Simulation summary

Task: estimate the r2SCAN+rVV10 result for F<sub>6</sub>K<sub>2</sub>Pb (P-3m1, No. 164).
Answer: electron density-of-states effective mass 0.93 m0, electron effective mass in the lightest direction 0.85 m0, heaviest principal electron mass 1.26 m0, interband spacing to the next-higher band at the electron band edge 5.00 eV, density of states effective mass of holes m<sub>dh</sub> 18.41 m0 and lowest hole effective mass in any crystal direction 4.55 m0

Q: What does r2SCAN+rVV10 give for B<sub>2</sub>O<sub>6</sub>PbSr (R-3, No. 148)?
A: The electron density-of-states effective mass is 1.02 m0, the electron effective mass in the lightest direction is 0.69 m0, the heaviest principal electron mass is 2.80 m0, the interband spacing to the next-higher band at the electron band edge is 4.32 eV, the density of states effective mass of holes m<sub>dh</sub> is 7.88 m0 and the lowest hole effective mass in any crystal direction is 2.35 m0.

Q: What does r2SCAN give for O<sub>8</sub>ThW<sub>2</sub> (I4/m, No. 87)?
A: The electron density-of-states effective mass is 1.85 m0, the electron effective mass in the lightest direction is 1.23 m0, the heaviest principal electron mass is 1.99 m0, the interband spacing to the next-higher band at the electron band edge is 0.04 eV, the density of states effective mass of holes m<sub>dh</sub> is 8.61 m0 and the lowest hole effective mass in any crystal direction is 4.82 m0.

Q: What does r2SCAN+rVV10 give for F<sub>6</sub>Na<sub>2</sub>Pb (P4<sub>2</sub>/mnm, No. 136)?
A: The electron density-of-states effective mass is 0.95 m0, the electron effective mass in the lightest direction is 0.98 m0, the heaviest principal electron mass is 0.98 m0, the interband spacing to the next-higher band at the electron band edge is 0.64 eV, the density of states effective mass of holes m<sub>dh</sub> is 5.85 m0 and the lowest hole effective mass in any crystal direction is 7.16 m0.

Task: estimate the r2SCAN+rVV10 result for HgBe2F6 (C2/c).
Answer: electron density-of-states effective mass 0.82 m0, electron effective mass in the lightest direction 0.71 m0, heaviest principal electron mass 1.17 m0, interband spacing to the next-higher band at the electron band edge 1.38 eV, density of states effective mass of holes m<sub>dh</sub> 12.25 m0 and lowest hole effective mass in any crystal direction 5.29 m0